- 4H-SiC [P63mc], Se on C's site, 4H polytype, hexagonal (h) C site, charge +2, no free-carrier scattering, 1e20 defects/cm³, averaged over directions: PBEsol (partly with r2SCAN force constants) + T-matrix and Boltzmann transport (remark: the same calculation in r2SCAN missed its lab check on dopants that give free carriers; the defect's scattering is probably a little low) reduction of the lattice thermal conductivity at 300 K 61 %, added thermal resistivity at 300 K 3.7 m K/kW
- corundum-type gallium oxide, Ti-on-Ga substitution, defect charge +1, conc. 1E20 cm-3, w/o free-carrier scattering, directional avg.: HSE06 (partly with r2SCAN force constants) + T-matrix and Boltzmann transport (remark: the same calculation in r2SCAN missed its lab check on dopants that give free carriers; the defect's scattering is probably a little low) reduction of the lattice thermal conductivity at 300 K 3.1 %, added thermal resistivity at 300 K 2.2 m K/kW
- wurtzite gallium nitride [P6_3mc, hexagonal], Sn-on-Ga substitution, defect charge +1, conc. 1E20 cm-3, w/o free-carrier scattering, directional avg.: r2SCAN + T-matrix and Boltzmann transport (remark: this method missed its lab check on dopants that give free carriers; the defect's scattering is probably a little low) reduction of the lattice thermal conductivity at 300 K 33 %, added thermal resistivity at 300 K 2.1 m K/kW
- diamond (carbon), O on a lattice site, defect conc. 1E20/cm³, zero charge, 2 unpaired e⁻: PBEsol (partly with r2SCAN force constants) + T-matrix and Boltzmann transport (remark: the same calculation in r2SCAN missed its lab check; leaves out scattering by the defect's spin or reorientation; from a small supercell, whose images affect the defect strongly) reduction of the lattice thermal conductivity at 300 K 65 %, added thermal resistivity at 300 K 0.81 m K/kW
- zinc-blende gallium arsenide [F-43m, cubic], F interstitial defect, charge state -1, free-carrier scattering neglected, defect concentration 1 × 10²⁰ cm⁻³: r2SCAN + T-matrix and Boltzmann transport (remark: this method missed its lab check on dopants that give free carriers; the defect's scattering is probably a little low) reduction of the lattice thermal conductivity at 300 K 43 %, added thermal resistivity at 300 K 18 m K/kW